1. SiO$_2$(101) (α-cristobalite, 4.9 single silanols/nm²), reaction Y-O-H* + Zr(NMe2)4 → Y-O-Zr(NMe2)3* + HNMe2 (next cycle's ligand exchange; following O-H* + YCp3 → O-Y(C5H5)2* + CpH and then O-Y(C5H5)2* + H2O → O-Y(C5H5)(OH)* + CpH and then O-Y(C5H5)(OH)* + H2O → O-Y(OH)2* + CpH; the grafted Y is bonded to three O and one OH of the surface), lateral cell size 1.63 nm²: r2SCAN+rVV10 (remark: a surface group had already gained or lost an atom, unlike in the equation; the starting fragment isn't quite the equation's) d(Zr–O) of the new bond in the product 1.87 Å